B20 manganese monosilicide (P213, #198), on the r2SCAN structure
functional: RPA
cohesive energy: 3.85 eV per atom